compound & case & functional & shortest C-O bond length [Å] & longest C-O bond length [Å] & C-H distance [Å] \\
\hline
gaseous O2CH & name: the neutral radical of the formato ligand & ωB97X-D3(BJ) & 1.193 & 1.280 & 1.143 \\